First-principles data

Task: estimate the DFT-PBEsol result for Cs3IrH6 (Fm-3m) (remark: doubtful).
Answer: hole effective mass (harmonic mean over directions) 7.659 m_0

Q: What does PET-OMAD-S+D3(BJ) (machine-learned potential) give for ordered Cd0.25Zn0.75S (11-20) (R3m, no. 160) (9.6 Å slab)?
A: The E_surf is 0.68 J/m2.

Q: What does DFT-HSE06 give for Fr3K2AgSb2 (R-3m, no. 166)?
A: The computed maximum bandgap in the neighbourhood of the Fermi energy is 1.275 eV and the computed energy of the lowest unoccupied state relative to the highest occupied state is 1.275 eV.

Task: estimate the vdW-DF2 result for TiNbAlN (P-6m2, no. 187).
Answer: electronic DOS in a window of about ±0.4 eV centered on the Fermi energy 0.474 states/eV per atom